compound	system	method	result
third transition state of H<sub>3</sub>PO<sub>4</sub>-aided water attack on the silicon nitride model cluster Si(NH<sub>2</sub>)<sub>3</sub>-NHSiH<sub>3</sub> in aqueous solution (Si–N cleavage pathway)	3 further explicit waters, etchant at 1 mol/L, associative path; at this point: 3 H transfers	B3LYP-D4/C-PCM	Si-N distance (bond to the leaving group) 1.720 Å; magnitude of the imaginary frequency 518 cm-1
fifth transition state in the aqueous cleavage of the Si-N bond of Si(NH2)2-NH in the ring Si(NH2)2NH(SiH2NH)2 (a cluster model of silicon nitride) by water (helped by H3PO4)	3 further explicit waters, etchant at 1 mol/L, associative path; at this point: Si-N breaks	B3LYP-D4/C-PCM	Si-N distance (bond to the leaving group) 2.500 Å; magnitude of the imaginary frequency 152 cm-1
first transition state in the aqueous cleavage of the Si-N bond of Si(OSiH3)(NH2)2-NHSiH3 (a cluster model of silicon oxynitride) by HF2⁻	3 further explicit waters, etchant at 1 mol/L, associative path; at this point: Si-F forms	B3LYP-D4/C-PCM	Si-N distance (bond to the leaving group) 1.698 Å; magnitude of the imaginary frequency 99 cm-1; Si-F distance (forming bond) 2.589 Å; angle between the forming bond and the bond to the leaving group 82 degrees
the second transition state in the aqueous cleavage of the Si-N bond of Si(NH2)(OH)2-NH2 (a cluster model of silicon nitride) by HF	3 further explicit waters, etchant at 1 mol/L, associative path; at this point: Si-N breaks	B3LYP-D4/C-PCM	Si-N distance (bond to the leaving group) 2.876 Å; magnitude of the imaginary frequency 81 cm-1
intermediate in the aqueous cleavage of the Si-N bond of Si(OSiH3)2(OH)-NHSiH3 (a cluster model of silicon oxynitride) by HF with H3O⁺	3 further explicit waters, etchant at 1 mol/L, its parts already together, associative path; at this point: adduct	B3LYP-D4/C-PCM	Si-N distance (bond to the leaving group) 1.968 Å; Si-F distance (new bond) 1.707 Å; angle between the new bond and the bond to the leaving group 178 degrees
fourth transition state in the aqueous cleavage of the Si-N bond of Si(NH2)(OH)2-NHSiH3 (a cluster model of silicon nitride) by water (helped by H3PO4)	3 further explicit waters, etchant at 1 mol/L, associative path; at this point: Si-N breaks	B3LYP-D4/C-PCM	Si-N distance (bond to the leaving group) 2.656 Å; magnitude of the imaginary frequency 33 cm-1
fifth transition state in the aqueous cleavage of the Si-N bond of Si(NH2)2F-NHSiH3 (a cluster model of silicon nitride) by F⁻	2 further explicit waters, etchant at 1 mol/L, associative path; at this point: Si-N breaks and H transfer	B3LYP-D4/C-PCM	Si-N distance (bond to the leaving group) 2.149 Å; magnitude of the imaginary frequency 997 cm-1
second transition state (TS2) for breaking the Si-N bond of the Si3N4 model cluster Si(NHSiH<sub>3</sub>)<sub>2</sub>(NH<sub>2</sub>)-NH<sub>2</sub> with HF in water	3 further explicit waters, etchant at 1 mol/L, associative path; at this point: Si-N breaks	B3LYP-D4/C-PCM	Si-N distance (bond to the leaving group) 2.771 Å; magnitude of the imaginary frequency 65 cm-1
first transition state in the aqueous cleavage of the Si-N bond of Si(NH2)2F-NHSiH3 (a cluster model of silicon nitride) by F⁻	4 further explicit waters, etchant at 1 mol/L, associative path; at this point: Si-O forms and H transfer	B3LYP-D4/C-PCM	Si-N distance (bond to the leaving group) 1.740 Å; magnitude of the imaginary frequency 78 cm-1; Si-O distance (forming bond) 2.472 Å; angle between the forming bond and the bond to the leaving group 81 degrees
the second transition state in the aqueous cleavage of the Si-N bond of Si(NH2)F2-N(SiH3)2 (a cluster model of silicon nitride) by water (helped by H3PO4)	3 further explicit waters, etchant at 1 mol/L, associative path; at this point: H transfer	B3LYP-D4/C-PCM	Si-N distance (bond to the leaving group) 1.737 Å; magnitude of the imaginary frequency 170 cm-1
the second transition state in the aqueous cleavage of the Si-N bond of SiF3-N(SiH3)2 (a cluster model of silicon nitride) by H2F3⁻	3 further explicit waters, etchant at 1 mol/L, associative path; at this point: Si-F forms and H transfer	B3LYP-D4/C-PCM	Si-N distance (bond to the leaving group) 1.762 Å; magnitude of the imaginary frequency 117 cm-1; Si-F distance (forming bond) 2.325 Å; angle between the forming bond and the bond to the leaving group 179 degrees
gaseous Si(NH2)2⁺	doublet, cation of: diamidosilicon	ωB97X-D3(BJ)	Si-N distance (center to ligand) 1.650 Å; N-Si-N angle 121 degrees
second transition state in the aqueous cleavage of the Si-N bond of Si(NHSiH3)2(OH)-NHSiH3 (a cluster model of silicon nitride) by water (helped by NH4⁺)	3 further explicit waters, etchant at 1 mol/L, associative path; at this point: Si-N breaks	B3LYP-D4/C-PCM	Si-N distance (bond to the leaving group) 2.442 Å; magnitude of the imaginary frequency 117 cm-1
the third transition state in the aqueous cleavage of the Si-N bond of Si(NH2)2F-NHSiH3 (a cluster model of silicon nitride) by water	no further explicit waters, etchant at 1 mol/L, associative path; at this point: Si-N breaks	B3LYP-D4/C-PCM	Si-N distance (bond to the leaving group) 2.454 Å; magnitude of the imaginary frequency 133 cm-1
second transition state in the aqueous cleavage of the Si-N bond of Si(OH)3-NHSiH3 (a cluster model of silicon nitride) by water	3 further explicit waters, in pure water, associative path; at this point: Si-N breaks	B3LYP-D4/C-PCM	Si-N distance (bond to the leaving group) 2.447 Å; magnitude of the imaginary frequency 161 cm-1
fifth transition state in the aqueous cleavage of the Si-N bond of Si(SiH3)(NH2)2-NHSiH3 (a cluster model of silicon-rich nitride) by HF2⁻	3 further explicit waters, etchant at 1 mol/L, associative path; at this point: Si-N breaks	B3LYP-D4/C-PCM	Si-N distance (bond to the leaving group) 2.619 Å; magnitude of the imaginary frequency 79 cm-1
transition state of the first step of aqueous silicon–nitrogen bond cleavage by HF<sub>2</sub>⁻ in the silicon nitride model compound Si(NH<sub>2</sub>)<sub>3</sub>–NHSiH<sub>3</sub>	3 further explicit waters, etchant at 1 mol/L, associative path; at this point: Si-F forms	B3LYP-D4/C-PCM	Si-N distance (bond to the leaving group) 1.710 Å; magnitude of the imaginary frequency 116 cm-1; Si-F distance (forming bond) 2.418 Å; angle between the forming bond and the bond to the leaving group 77 degrees
sixth transition state in the aqueous cleavage of the Si-N bond of SiF3-NHSiH3 (a cluster model of silicon nitride) by water (helped by F⁻)	3 further explicit waters, etchant at 1 mol/L, associative path; at this point: Si-N breaks and H transfer	B3LYP-D4/C-PCM	Si-N distance (bond to the leaving group) 2.887 Å; magnitude of the imaginary frequency 83 cm-1
transition state of the gas-phase reaction HN(CH3)2 + Si(OH)(OSiH3)3 → H2O + Si(OSiH3)3(N(CH3)2)	singlet path, step 1 of 2; second reactant: a molecular model of a lone silanol; surface modeled: silica	ωB97X-D3(BJ)	Si-N distance (bond that the reaction forms) 1.87 Å; Si-N Mayer bond order (bond that the reaction forms) 0.81
fourth intermediate in the aqueous cleavage of the Si-N bond of Si(NH2)2F-NHSiH3 (a cluster model of silicon nitride) by H3PO4	2 further explicit waters, etchant at 1 mol/L, associative path; at this point: adduct	B3LYP-D4/C-PCM	Si-N distance (bond to the leaving group) 1.809 Å
second transition state of HF-aided water attack on the silicon nitride model cluster Si(NH<sub>2</sub>)<sub>3</sub>-NH<sub>2</sub> in aqueous solution (Si–N cleavage pathway)	3 further explicit waters, etchant at 1 mol/L, associative path; at this point: 2 H transfers	B3LYP-D4/C-PCM	Si-N distance (bond to the leaving group) 1.994 Å; magnitude of the imaginary frequency 703 cm-1
second intermediate in the aqueous cleavage of the Si-N bond of Si(OH)3-N(SiH3)2 (a cluster model of silicon nitride) by two HF	3 further explicit waters, etchant at 1 mol/L, its parts already together, associative path; at this point: adduct	B3LYP-D4/C-PCM	Si-N distance (bond to the leaving group) 1.743 Å; Si-F distance (new bond) 1.715 Å; angle between the new bond and the bond to the leaving group 94 degrees
second transition state in the aqueous cleavage of the Si-N bond of SiH3-NHSiH3 (a cluster model of hydrogen-rich nitride or polysilazane) by water (helped by H3PO4)	3 further explicit waters, etchant at 1 mol/L, associative path; at this point: Si-N breaks and H transfer	B3LYP-D4/C-PCM	Si-N distance (bond to the leaving group) 2.200 Å; magnitude of the imaginary frequency 644 cm-1
the first transition state in the aqueous cleavage of the Si-N bond of Si(OH)3-NH2 (a cluster model of silicon nitride) by F⁻	2 further explicit waters, etchant at 1 mol/L, associative path; at this point: Si-F forms	B3LYP-D4/C-PCM	Si-N distance (bond to the leaving group) 1.729 Å; magnitude of the imaginary frequency 172 cm-1; Si-F distance (forming bond) 2.321 Å; angle between the forming bond and the bond to the leaving group 81 degrees
third transition state in the aqueous cleavage of the Si-N bond of Si(NH2)3-NH2 (a cluster model of silicon nitride) by HF with acetic acid	3 further explicit waters, etchant at 1 mol/L, its parts already together, associative path; at this point: Si-O forms	B3LYP-D4/C-PCM	Si-N distance (bond to the leaving group) 1.934 Å; magnitude of the imaginary frequency 54 cm-1; Si-O distance (forming bond) 2.880 Å; angle between the forming bond and the bond to the leaving group 83 degrees
first transition state in the aqueous cleavage of the Si-N bond of Si(OH)2-NH in the ring Si(OH)2NH(SiH2NH)3 (a cluster model of silicon nitride) by water	3 further explicit waters, in pure water, associative path; at this point: Si-O forms	B3LYP-D4/C-PCM	Si-N distance (bond to the leaving group) 1.730 Å; magnitude of the imaginary frequency 85 cm-1; Si-O distance (forming bond) 2.336 Å; angle between the forming bond and the bond to the leaving group 82 degrees
second intermediate in the aqueous cleavage of the Si-N bond of Si(OH)2-NH in the ring Si(OH)2NH(SiH2NH)3 (a cluster model of silicon nitride) by HF	3 further explicit waters, etchant at 1 mol/L, associative path; at this point: adduct	B3LYP-D4/C-PCM	Si-N distance (bond to the leaving group) 2.001 Å; Si-F distance (new bond) 1.739 Å; angle between the new bond and the bond to the leaving group 176 degrees
first intermediate in the aqueous cleavage of the Si-N bond of Si(OH)3-N(SiH3)2 (a cluster model of silicon nitride) by F⁻	3 further explicit waters, etchant at 1 mol/L, associative path; at this point: adduct	B3LYP-D4/C-PCM	Si-N distance (bond to the leaving group) 1.764 Å; Si-F distance (new bond) 1.750 Å; angle between the new bond and the bond to the leaving group 90 degrees
third transition state in the aqueous cleavage of the Si-N bond of Si(NHSiH3)2F-NHSiH3 (a cluster model of silicon nitride) by HF with acetic acid	3 further explicit waters, etchant at 1 mol/L, its parts already together, associative path; at this point: Si-N breaks	B3LYP-D4/C-PCM	Si-N distance (bond to the leaving group) 3.326 Å; magnitude of the imaginary frequency 39 cm-1
sixth intermediate in the aqueous cleavage of the Si-N bond of Si(NH2)3-N(SiH3)2 (a cluster model of silicon nitride) by water (helped by HF)	3 further explicit waters, etchant at 1 mol/L, associative path; at this point: adduct	B3LYP-D4/C-PCM	Si-N distance (bond to the leaving group) 2.024 Å
first intermediate in the aqueous cleavage of the Si-N bond of Si(NHSiH3)2F-NHSiH3 (a cluster model of silicon nitride) by two HF	3 further explicit waters, etchant at 1 mol/L, its parts already together, associative path; at this point: adduct	B3LYP-D4/C-PCM	Si-N distance (bond to the leaving group) 1.721 Å
the first transition state in the aqueous cleavage of the Si-N bond of Si(OH)3-NHBH2 (a cluster model of SiBN) by HF2⁻	3 further explicit waters, etchant at 1 mol/L, associative path; at this point: Si-F forms	B3LYP-D4/C-PCM	Si-N distance (bond to the leaving group) 1.743 Å; magnitude of the imaginary frequency 189 cm-1; Si-F distance (forming bond) 2.293 Å; angle between the forming bond and the bond to the leaving group 79 degrees